First-principles data

Calculations on In3Al2As2Sb3 [R3m] with r2SCAN meta-GGA yield a ρ of 5.032 g/cc, an avg. NN distance r_NN of 2.635 Å, a unit-cell parameter a of 4.404 Å, a lattice constant c of 53.83 Å and a mean distance between the arsenic site and the 4 closest atoms of 2.648 Å.
With MVS, we obtain for Ga3B2Sb5 [I-4m2] (on the lattice of Al3B2Sb5) a calculated minimum direct band gap of 0.461 eV.
With HSE06 hybrid DFT, we obtain for lithium chromium oxide (Li3CrO8) [I-42m] a largest single-site spin moment (m_max) of 1.135 μ_B.
With PET-OMAD-S (machine-learned potential), we obtain for Ag7Al [I4/mmm] a cell volume per atom of 16 Å^3/atom.
Calculations on the K-Na-Bi compound K2NaBi [P63/mmc] with PET-MAD-S 1.6 (machine-learned potential) yield a stiffness matrix element C44 of 8.48 GPa, a Poisson's ratio ν_H in the Hill approximation of 0.185, a longitudinal sound speed in the polycrystalline material of 2.817 km s⁻¹, an aggregate shear-wave velocity V_S of 1.752 km s⁻¹ and an elastic Debye temperature θ_D of 168.3 K.
With v2-sregTM, we obtain for the Ti-Ag compound Ti2Ag [Cmcm] a net magnetization of 0.3 μB per atom.
With PET-MAD-S 1.6 (machine-learned potential), we obtain for the Ta-Mo compound Ta4Mo3 [P6/mmm] a polycrystalline shear modulus in the Voigt-Reuss-Hill approximation of 97.46 GPa, a Young's modulus (Voigt–Reuss–Hill average) of 253.7 GPa, a stiffness matrix element C11 of 356.6 GPa, a stiffness matrix element C12 of 158.2 GPa, a stiffness matrix element C13 of 133.3 GPa and a stiffness matrix element C33 of 356.2 GPa.
Calculations on Ti4IrNi3 [R-3m] (+1.6% biaxial strain in the (0001) plane) with r2SCAN meta-GGA yield a density of electronic states g(E) within roughly 0.2 eV on either side of the Fermi level of 1.192 states/eV per atom, a strain energy E_s of 5.327 meV per atom and an average of the two in-plane principal stresses (tension taken as positive) of 3.912 GPa.
Calculations on the Ni-Ag-In compound Ni3Ag6In2 [C2/m] with r2SCAN meta-GGA yield a ρ of 9.993 g/cc, an avg. NN distance r_NN of 2.747 Å, a unit-cell parameter a of 8.737 Å, a lattice constant b of 4.057 Å, a lattice constant c of 10.31 Å and a conventional unit cell angle β of 106.8 degrees.
Calculations on KPN2 [Fd-3m] with mBEEF yield a heat of formation of -0.7 eV atom⁻¹.
With PET-MAD-S 1.6+D3(BJ) (machine-learned potential), we obtain for ZrSn2S4Se2 [C2/m] a lowest ω_opt(Γ) (< 0 if imaginary) of 40.53 cm-1.
With rSCAN, we obtain for lithium magnesium nickel hydride (Li2MgNi3H9) [P-3m1] (+3% biaxial strain in the (0001) plane) a density of electronic states g(E) within roughly 0.4 eV on either side of the Fermi level of 0.139 states/eV per atom.
With HSE06 hybrid DFT, we obtain for magnesium iron boride (MgFe2B2) [I4/mmm] (remark: not the ground state) a calculated band gap E_g of 0.0 eV.
With r2SCAN meta-GGA, we obtain for the Au-Ag-Sn compound AuAg2Sn3 [P63/mmc] a ρ of 9.216 g/cc, an avg. NN distance r_NN of 2.823 Å, a unit-cell parameter a of 4.366 Å, a lattice constant c of 16.78 Å and a mean distance between the silver site and the 8 closest atoms of 2.872 Å.
With rMS-RPBEl, we obtain for the Cd-Zn-Ga compound Cd2Zn3Ga3 [R32] (remark: doubtful) a density of electronic states g(E) within roughly 0.2 eV on either side of the Fermi level of 0.339 states/eV per atom.
Calculations on Mn6S4SeTe [Cm] with SOGGA (remark: not the ground state) yield a net magnetization of 2.5 μB per atom.
Calculations on the Li-Nb-Ir-Al compound LiNbIrAl [P-43m] with DFT (PBEsol) yield a density of electronic states g(E) within roughly 0.4 eV on either side of the Fermi level of 0.379 states/eV per atom and an energy relative to the F-43m ordering of 311.4 meV per atom.
With HSE06+D3(BJ), we obtain for Bi2Se [P-3m1] (+2.25% shear strain between [11-20] and [1-100]) a calculated band gap E_g of 0.0 eV.
Calculations on Ni4Pd4Si3Ge [I4mm] with DFT (PBEsol) yield a ρ of 8.952 g/cc, an avg. NN distance r_NN of 2.325 Å, a unit-cell parameter a of 4.994 Å, a lattice constant c of 12.16 Å and a mean distance between the nickel site and the 12 closest atoms of 2.543 Å.
Calculations on barium manganese nickel phosphide (BaMnNiP2) [I-4m2] with rMS-RPBEl yield a density of electronic states g(E) within roughly 0.2 eV on either side of the Fermi level of 0.398 states/eV per atom.
With rVV10, we obtain for C7H4I2Se [P21/m] (remark: doubtful) a m_h* (harmonic average over directions) of 1.286 mₑ.
Calculations on sodium tin oxide (Na2Sn2O5) [C2/m] with r2SCAN meta-GGA yield a mean distance between the sodium site and the 4 closest atoms of 2.339 Å.
Calculations on SiC [R-3m] with TPSS yield a calculated minimum direct band gap of 1.808 eV. In the lab, SiC (cubic, F-43m) shows a smallest direct gap of 6.0 eV (300 K).
With r2SCAN meta-GGA, we obtain for lutetium sulfide (Lu2S3) [R-3m] an electron effective mass m* of 0.58 mₑ.